DFT results

[HSEsol] MgHg2SeTe2 (Immm), on the lattice of MgCd2SeTe2: computed energy band gap = 0.0 eV
[r²SCAN+rVV10] Ti2Se3Te (P-6m2): heat of formation = -1.0 eV/atom
[r²SCAN+rVV10] C2As2F12N2Te4 (P2_1/c), under 0.5 GPa pressure: computed energy band gap = 1.8 eV
[GGA-PBEsol] Y2ZrCu6 (P6/mmm) (remark: without LO-TO splitting): ω_max(Γ) = 256 cm^-1